Simulation summary

formula	space group	case	functional	remark	transverse orbital magnetoresistance Δρ/ρ (averaged over three axes, with field times mean free path at 100 T nm) [%]	transverse orbital magnetoresistance Δρ/ρ (averaged over three axes, with field times mean free path at 1000 T nm) [%]	longitudinal orbital magnetoresistance Δρ/ρ (averaged over three axes, with field times mean free path at 100 T nm) [%]	longitudinal orbital magnetoresistance Δρ/ρ (averaged over three axes, with field times mean free path at 1000 T nm) [%]
Re2SbO6	#15	structure optimized with r2SCAN, axes chosen so that a > c > b	LAK + Boltzmann transport with a constant mean free path	not checked against measurements	1.3	42	0.57	12